Formula  Symmetry  Case  Theory  Remark  Result
VPd(100) surface  P4/nmm  film 13.8 angstroms in thickness  HSE06 hybrid DFT  doubtful: it includes the strain energy of another functional's geometry  surface energy 2.02 J/m2
Ba2PtCuZn6  R-3m  -  r2SCAN meta-GGA  -  lattice constant a 6.617 Å; lattice constant c 17.25 Å
TiV2  -  (10-10) film, about 13 Å thick, with Ta for the outermost V  HSE06 hybrid DFT  -  work function 4.02 eV
PbSnS2  P-1  Ga_Sn, 1 out of 8  mBEEF  doubtful: it includes the strain energy of another functional's geometry  substitution energy 0.24 eV
GaAlS3  P1  neutral Al_i, 30-atom cell, chemical potentials of the pure elements  r2SCAN meta-GGA  -  defect formation energy 1.15 eV
Ga4AlN3P2  C2  Zn substituting for Ga (4-fold site), 1 in 12  PET-OMat-S (machine-learned potential)  -  substitution energy 0.99 eV
MgCd4Te5  R3m  As_Te (site 5 of 5), 1 out of 20  r2SCAN+D3(BJ)  doubtful: it includes the strain energy of another functional's geometry  substitution energy 1.77 eV
Ga8AsSb7  Amm2  neutral As_Sb (site 3 of 4), 32-atom supercell  HSE06 hybrid DFT  -  calculated widest gap near the Fermi level 0.569 eV; calculated gap between filled and empty levels 0.569 eV